{"formula": "clean Cu(111)", "case": "reaction [C8H20NSi]* + Hf(NMe2)4 → NMe2* + [C8H20NSi]Hf(NMe2)3* (Hf(NMe2)4 = tetrakis(dimethylamido)hafnium) at a full inhibitor layer of butyl(dimethylamino)dimethylsilane (bound by SiMe2(nBu)(NMe2) → SiC8H20N* + ½ H2; 1.3 per nm²), 1.48 nm² cell", "xc": "r2SCAN+rVV10", "remark": "not checked against measurements; from a constrained structure, not a true saddle", "transition-state energy referenced to the reactants at infinite separation [eV]": 1.24, "reaction barrier from the adsorbed state [eV]": 2.13}
{"formula": "amorphous Ga2O3", "case": "one H2 molecule, at one cell's lowest site, centred 2.35 Å from the nearest atom of the undisturbed glass, closest contact H to Ga 2.37 Å", "xc": "r2SCAN on r2SCAN+rVV10 geometries", "remark": "not checked against measurements; a learned potential made the glass; bonds of the glass change; for the intact gas, which may also react with the glass", "dissolution energy (referenced to the free gas, negative if favorable) [eV]": 0.37}
{"formula": "substrate-free film of 6 cation layers cut parallel to (10-10) from a wurtzite-type AlN crystal (P63mc)", "case": "3×2 cell, bare", "xc": "LDA on r2SCAN+rVV10 geometries", "remark": "not checked against measurements", "surface formation energy (mean of both faces) [J/m²]": 2.5, "energy above the bulk wurtzite phase (P63mc) [meV per cation]": 395.1, "absolute value of the vacuum-level discontinuity across the film [eV]": 0.00}
{"formula": "substitutional ruthenium on an copper site in a-Cu50Ta50", "case": "mean over sites", "xc": "DFT-r2SCAN", "remark": "not checked against measurements; a learned potential made the glass; only 2 sites gave a value", "substitution energy relative to bulk Ru and bulk Cu [eV]": -0.73}
{"formula": "diamond cubic elemental silicon", "case": "pair made of interstitial H and Au on a lattice site, charge -1, spin 1/2, about C1 symmetry, nucleus: Si with 4 Si at 2.36 to 2.37 Å, 5.95 Å from the atom with the most spin", "xc": "DD-PBE0 on HSE06 geometries", "remark": "the isotropic part lacks core polarization", "²⁹Si Fermi contact term [MHz]": -15.8, "anisotropic HF interaction constant b for ²⁹Si (defined by A∥ = a + 2b) [MHz]": -3.90}
{"formula": "clean W(110)", "case": "Si atom (in C5H15N2Si; bonded to 2 N and C, and to 2 W of the surface) of reacted SiMe2(NMe2)2 (split into C5H15N2Si (on W) and CH3 (on W)), coverage 0.88 per nm²", "xc": "r2SCAN on r2SCAN+rVV10 geometries", "remark": "other products may be lower", "ground-state q_Bader(Si) [e]": 1.89, "QTAIM charge of Si in the presence of the core hole, including the hole's charge [e]": 1.35, "Bader electrons gained by the adsorbate upon core-hole creation (overestimates the charge transfer)": 0.92}
{"formula": "BaTiO3 perovskite containing 1 titanium vacancy and 2 oxygen vacancies per 8 formula units", "case": "lowest arrangement found, stress-free", "xc": "DFT-PBEsol", "remark": "not checked against measurements", "energy relative to 0.875 perovskite BaTiO3 + 0.125 rock-salt BaO [meV per formula unit]": 237.8}
{"formula": "reaction Al(CH3CH(CH2)CH3)2(Cp)* → Al(CH3CH(CH2)CH3)(Cp)* + CH3CH(CH2)CH3* on Al-terminated γ-TiAl(110)", "xc": "rev-vdW-DF2", "remark": "the saddle has no imaginary mode on a rigid slab", "d(Al–C) at the transition state for the bond being cleaved [Å]": 2.39, "q_Bader(ads) at the TS [e]": -0.97, "ZPE correction to E_a,fwd [eV]": -0.02}